DFT results

Within DFT-r2SCAN, the β polymorph of Ga₂O₃ (C2/m) with 9.5×10²⁰ hydrogen atoms per cm³ in place of 1.67% of its oxygen atoms (periodic array of neutral dopants, site beside 3 Ga (1 of them tetrahedral), at the undoped r2SCAN lattice, site symmetry m) (remark: not checked against measurements; another form is close in energy, and other methods may prefer it) is found to have a mean nearest-neighbor distance of H of 2.063 Å, a shortest nearest-neighbor distance of H of 1.617 Å, a longest nearest-neighbor distance of H of 2.286 Å, a displacement of H from the lattice site of 0.23 Å, a mean nearest-neighbor distance of the replaced atom in the undoped host of 1.909 Å and a mean linear lattice strain if the cell were freed of 0.204 %.